First-principles data

When a Zn atom (neighbours O at 1.91, 1.99, 2.04 and 2.13 Å; nearest metal Ga at 2.91 Å; 2.12 Å from the defect) at an O vacancy (charge +2; the missing O was bonded to 2 In and 2 Zn; nearest metals Zn at 2.1 Å, In at 2.3 Å, In at 2.4 Å, Zn at 2.6 Å and Ga at 3.2 Å) in amorphous InGaZnO4 is calculated with HSE06 on r2SCAN geometries (remark: such values missed their lab check; a learned potential made the glass; the sign means little, as η is near 1), the ⁶⁷Zn NQCC (C_Q) is 25.1 MHz and the quadrupolar asymmetry is 0.96.